{"compound": "orthorhombic Cu₂GeSe₃", "system": "(010) slab, film thickness 11.7 Å", "method": "DFT (PBEsol)", "computed band gap [eV]": 0.0, "measured": "bulk Cu2GeSe3 (Imm2): band gap = 0.78 eV (direct)"}
{"compound": "CoCl₃", "space_group": "C2/m, no. 12", "system": "sheet, thickness 1 layer", "method": "HISS", "computed band gap [eV]": 4.1}
{"compound": "ordered NbMo₀.₅W₀.₅Se₄", "space_group": "Pm, no. 6", "method": "rev-vdW-DF2", "computed band gap [eV]": 0.0}
{"compound": "Ti₃Ir₂In₃", "space_group": "P-62m, no. 189", "system": "(10-10) slab, film thickness 19.0 Å", "method": "HSE06 hybrid DFT", "computed band gap [eV]": 0.0}
{"compound": "Ga₂Sn₄BiAs", "space_group": "I-4, no. 82", "method": "HSE06 hybrid DFT", "computed band gap [eV]": 0.0}
{"compound": "Ba2In2Bi2P", "space_group": "C2/m", "system": "(010) surface, 10.8 Å film", "method": "r2SCAN meta-GGA", "computed band gap [eV]": 0.0}
{"compound": "Mg₂NiSi", "space_group": "P6₃/mmc, no. 194", "system": "(10-10) slab, film thickness 10.6 Å", "method": "HSE12s", "computed band gap [eV]": 0.0}
{"compound": "ordered Cd₀.₄Zn₀.₆S₀.₄Te₀.₆", "space_group": "R3m, no. 160", "system": "(11-20) slab, film thickness 6.3 Å", "method": "HSE06 hybrid DFT", "computed band gap [eV]": 2.5}
{"compound": "Pt₆Cu₅Sb", "space_group": "Immm, no. 71", "system": "(001) slab, film thickness 17.8 Å", "method": "DFT (PBEsol)", "computed band gap [eV]": 0.0}
{"compound": "VHfTaC₃", "space_group": "I4mm, no. 107", "system": "(110) slab, film thickness 8.8 Å", "method": "DFT (PBEsol)", "computed band gap [eV]": 0.0}
{"compound": "vacancy-ordered double perovskite Cs₂HfBr₆", "system": "(111) slab, film thickness 18.7 Å", "method": "HSE06 hybrid DFT", "computed band gap [eV]": 4.6}
{"compound": "PbCdSn₂Se₄", "space_group": "Cccm, no. 66", "method": "HSE06 hybrid DFT", "computed band gap [eV]": 0.0}
{"compound": "Zr4GaSi", "system": "(101) film, about 8 Å thick (on the ordered crystal's own axes), with Cd for the outermost Ga", "method": "r2SCAN meta-GGA", "computed band gap [eV]": 0.0}
{"compound": "CoNi₂B", "space_group": "Cmcm, no. 63", "system": "(110) slab, film thickness 5.2 Å", "method": "HSE06 hybrid DFT", "computed band gap [eV]": 0.0}
{"compound": "ordered CrGaSe₀.₅S₂.₅", "space_group": "Cm, no. 8", "method": "HSE06 hybrid DFT", "computed band gap [eV]": 1.8}
{"compound": "Au₄InSn₂", "space_group": "Pbam, no. 55", "method": "MS-PBEl", "computed band gap [eV]": 0.0}
{"compound": "AgCl", "system": "(001) film, thickness ~8 Å, Rb replacing the outermost Ag atoms", "method": "DFT-LDA", "computed band gap [eV]": 0.0}
{"compound": "BaPd₂GaSb", "space_group": "P4/nmm, no. 129", "system": "(100) slab, film thickness 9.3 Å", "method": "DFT-LDA", "computed band gap [eV]": 0.0}
{"compound": "Ta₆Nb", "space_group": "R-3, no. 148", "system": "(10-10) slab, film thickness 10.6 Å", "method": "r2SCAN meta-GGA", "computed band gap [eV]": 0.0}
{"compound": "Rb₂NaRhBr₆", "space_group": "P-3m1, no. 164", "method": "HSE06 hybrid DFT", "computed band gap [eV]": 3.2}
{"compound": "ScGa₂AlO₆", "space_group": "C2/c, no. 15", "system": "(001) slab, film thickness 5.2 Å", "method": "HSE06 hybrid DFT", "computed band gap [eV]": 4.4}
{"compound": "Ti₃Nb₂Al₂", "space_group": "R-3m, no. 166", "system": "(10-11) slab, film thickness 7.6 Å", "method": "HSE06 hybrid DFT", "computed band gap [eV]": 0.0}
{"compound": "Bi2Te3-type In₂Te₃", "system": "sheet, N = 2 layers", "method": "rev-vdW-DF2", "computed band gap [eV]": 0.0, "measured": "bulk In2Te3 (sphalerite, high-temperature, F-43m): band gap = 1.0 eV (298 K, approximate)"}
{"compound": "Ba₄As₂O", "space_group": "I4mm, no. 107", "system": "(100) slab, film thickness 5.1 Å", "method": "SCAN+rVV10", "computed band gap [eV]": 0.9}
{"compound": "Y4AgAl3", "system": "(110) film, about 10 Å thick, with Ga for the outermost Al", "method": "HSE06 hybrid DFT", "computed band gap [eV]": 0.0}
{"compound": "Hf₃VAl₂C₂", "space_group": "P3m1, no. 156", "system": "(11-20) slab, film thickness 4.7 Å", "method": "DFT (PBEsol)", "computed band gap [eV]": 0.0}
{"compound": "Mg2CdS2Se", "space_group": "Cmc21", "method": "r2SCAN meta-GGA", "computed band gap [eV]": 2.9}
{"compound": "BaRu₂As₂", "system": "(101) film, film thickness ~8 Å, plane indexed on the ordered lattice", "method": "r2SCAN meta-GGA", "computed band gap [eV]": 0.0}
{"compound": "Zr3Au2Zn4", "space_group": "C2/m", "system": "(001) surface, 7.0 Å film", "method": "HSE06 hybrid DFT", "computed band gap [eV]": 0.0}
{"compound": "Ba₃Sr₃Ir₃Al₂Ga", "space_group": "Cm, no. 8", "method": "r2SCAN meta-GGA", "computed band gap [eV]": 0.0}
{"compound": "Sc₂Ga₃AlN₆", "space_group": "Cmmm, no. 65", "system": "(010) slab, film thickness 6.4 Å", "method": "HSE06 hybrid DFT", "computed band gap [eV]": 1.1}
{"compound": "Cd6Te4SSe", "space_group": "Cm", "method": "HSE06@PBE", "computed band gap [eV]": 1.2}